DFT results

Within r²SCAN, hexagonal rhenium diboride(21-30) surface is found to have a work function Φ of 4.84 eV.
Al3Mg(103) surface [P4/mmm, tetragonal] was studied in r²SCAN, where its work function Φ equals 3.98 eV.
The (001) surface of YTe3 [I41/amd] was studied in r²SCAN+rVV10, where its work function Φ equals 4.98 eV.
Within r²SCAN, Ir3Co2Fe3(104) surface [P4/mmm, tetragonal] is found to have a work function Φ of 5.04 eV.
Within r²SCAN, FeCaH3(111) surface [Pm-3m, cubic] is found to have a work function Φ of 3.15 eV.
Within r²SCAN, Tc5Si3(041) surface [Pbam, orthorhombic] is found to have a work function Φ of 4.74 eV.
Ti3LiS4(10-10) surface [P-3m1, trigonal] was studied in r²SCAN, where its work function Φ equals 4.38 eV.
Pr2BC2(10-3) surface [C2/m, monoclinic] was studied in r²SCAN, where its work function Φ equals 3.17 eV.
Within r²SCAN, NiV4B4(141) surface [Immm, orthorhombic] is found to have a work function Φ of 4.33 eV.
Within r²SCAN, MoYN2(103) surface [Pnma, orthorhombic] is found to have a work function Φ of 3.77 eV.
The (101) surface of Ni3P2 [C2/m] (no spin) was studied in r²SCAN, where its work function Φ equals 4.97 eV.
Within r²SCAN, Ru3W(20-21) surface [P6_3/mmc, hexagonal] is found to have a work function Φ of 4.83 eV.
Al2PdRu(101) surface [P4/mmm, tetragonal] was studied in r²SCAN, where its work function Φ equals 4.56 eV.
NaCl-type tin arsenide(110) surface was studied in r²SCAN, where its work function Φ equals 4.62 eV.
Within r²SCAN, La2GeS(001) surface [I4_1/amd, tetragonal] is found to have a work function Φ of 3.23 eV.
The (221) surface plane of cobalt dioxide (CoO2) [Pbcn, orthorhombic] was studied in r²SCAN, where its work function Φ equals 6.47 eV.
Within GGA-PBEsol, Ga4CuSc(116) surface [I4/mmm, tetragonal] is found to have a work function Φ of 4.30 eV.
Within r²SCAN, the (13-3) surface of CuCo3O6 [C2/m] is found to have a work function Φ of 5.96 eV.
Ni2LaP2(103) surface [I4/mmm, tetragonal] (NSP calculation) was studied in r²SCAN, where its work function Φ equals 3.39 eV.
Within r²SCAN+rVV10, Ga4LaCa(11-24) surface [P6/mmm, hexagonal] is found to have a work function Φ of 3.60 eV.
Within r²SCAN, TcTa3(102) surface [P4/mmm, tetragonal] is found to have a work function Φ of 4.70 eV.
Within r²SCAN, the (110) surface of Heusler Co2FeSn [Fm-3m] is found to have a work function Φ of 4.62 eV.
TcTa(110) surface [Pm-3m, cubic] was studied in r²SCAN, where its work function Φ equals 4.68 eV.
Pb2PtNi(10-11) surface [P-3m1, trigonal] (NSP calculation) was studied in r²SCAN, where its work function Φ equals 4.20 eV.